r²SCAN+D3(BJ)-ATM run on LuGaO3 (R32) finished: V/N = 11.5 Å^3/atom